First-principles data

formula	symmetry	system	functional	remark	result
In/Au(100), single adatom at a close-packed step	-	-	PBEsol	the same calculation in r2SCAN+rVV10 missed its lab check on metal adatoms	adsorption energy of the adatom attached to the step from the lower terrace, free-atom reference (negative = bound) -3.648 eV
amorphous SiO2 with 4.1 OH per nm²	-	band of the O-H stretch of hydrogen-bonded OH bonded to Si (the lower in wavenumber of 2 such; one mode per cell) at the reacting site before the step O-H* + O-Hf(OH)3* → (O)2Hf(OH)2* + H2O (earlier: HfCl4 binds at O-H and loses Cl as HCl, then H2O replaces the grafted group's Cl with OH, releasing HCl (three times)), 1.5 nm² cell	r2SCAN+rVV10	such values missed their lab check in r2SCAN+rVV10; one small patch, and a learned potential made the glass; rough for a hydrogen-bonded group	anharmonic wavenumber estimated from a Morse potential 2824 1/cm
product complex of the gas-phase protolysis NbCp(CO)4 + CH3OH → Nb(CH3O)(CO)4 + CpH	-	total electron spin 0	r2SCAN-D4//ωB97X-D3(BJ)	not checked against measurements	enthalpy at 298 K with respect to the infinitely separated reactants 103.0 kJ mol⁻¹
the aqueous cleavage of the Si-N bond of Si(NH2)2F-NHSiH3 (a cluster model of silicon nitride) by OH⁻	-	6 further explicit waters, etchant at 1 mol/L, an alternative to the lowest path found, associative path	LC-ωPBE-D3(BJ)/SMD//B3LYP-D4	this method missed its lab check; ωB97M-V's Si-N barriers are far below those from measured etch rates	Gibbs energy of activation at 25 °C taken as the largest increase from the reactants or any preceding minimum 48.2 kJ mol⁻¹
hafnium zirconate	Pc, no. 7	C-C pair (C_O–C_O), polar orthorhombic phase, Hf and Zr in alternate (001) planes, charge -1, spin 1/2, on the O site with 2 Hf and 2 Zr at a mean 2.19 Å and the O site with 2 Hf and 2 Zr at a mean 2.19 Å, about C1 symmetry, nucleus: Hf with 6 O at 2.04 to 2.42 Å and 1 C at 2.56 Å, 2.56 Å from the atom with the most spin	r2SCAN on HSE06 geometries	this charge is never the stable one	atomic spin population (Voronoi partitioning) 0.055 electrons
abstraction reaction Al(C2H5)3 + NH2 → Al(C2H4)(C2H5)2 + NH3 in the gas phase	-	-	CCSD(T)//ωB97X-D3(BJ)	-	enthalpy of reaction at 298 K -84.4 kJ mol⁻¹
a-InGaZnO (In:Ga:Zn = 1:1:4)	-	nearest metal to an H on metal at interstitial H (charge -1)	r2SCAN ΔSCF	not checked against measurements; a learned potential made the glass; some sites include a lasting rearrangement of the glass; most sites probably have a lower form	1-standard-deviation spread of the Zn 2p XPS chemical shift over the 17 sites at which that atom is zinc 0.19 eV
bare rhodium (111) substrate	-	band of the bend of CH bonded to two C and Co (mixed with the C-C stretch of CH bonded to two C and Co; the highest in wavenumber of 6 such; 2 modes per cell) at the reacting site after the step CoCp(CO)2 → Co(C5H5)(CO)* + CO*, computational cell 1.0 nm² in area	r2SCAN+rVV10	such values missed their lab check in r2SCAN+rVV10; the product may have lower forms	intensity-weighted band centre (harmonic) 1438 1/cm; ω_harm (D in place of H) 1322 1/cm
reaction Si2H6* + Cl* → SiH3SiH2* + HCl* on Ru/Si-terminated CsCl-type RuSi(110) precovered with 7.2 Cl per nm²	-	slab area 0.97 × 10⁻¹⁴ cm² per cell	rev-vdW-DF2	not checked against measurements; the surface itself rearranges; the layer rearranges into a higher form than its reference, and a lower one may exist; an adsorbed state may be short-lived; an adsorbate has partly split	reaction energy with each species adsorbed separately 0.48 eV
aluminium arsenide	-	H interstitial defect (H_i), total magnetic moment 0 μB for q = +1 and 1 μB for q = 0	HISS	one charge is never the lowest (negative U); this method missed its lab check	(+1/0) thermodynamic transition level above the valence band edge 1.91 eV; (+1/0) thermodynamic transition level below the conduction band edge 0.47 eV
gaseous GeFBr2	-	name: dibromofluorogermyl radical	binary-encounter-Bethe (BEB) theory on G0W0 levels//ωB97X-D3(BJ)	not checked against measurements	electron energy at the ionization cross section maximum 68 eV
hafnium dioxide	-	primary knock-on oxygen atom, baddeleyite-type monoclinic cell, a < b < c, β = 99°, recoil atom bonded to 4 Hf, 192-atom supercell at 0 K, PKA direction [1 0.58 -0.25], 31° off the direction to a bonded neighbour, impact parameter 1.0 Å to the O atom 2.8 Å ahead, single trajectory, PKA energy 35.7 eV	r2SCAN molecular dynamics	-	PE at 2.71 fs, referenced to the perfect lattice 2.46 eV; PE at 3.8 fs, referenced to the perfect lattice 5.39 eV; PE at 5.49 fs, referenced to the perfect lattice 12.00 eV; PE at 8.7 fs, referenced to the perfect lattice 15.57 eV; PE at 12.39 fs, referenced to the perfect lattice 13.14 eV; PE at 18.52 fs, referenced to the perfect lattice 19.00 eV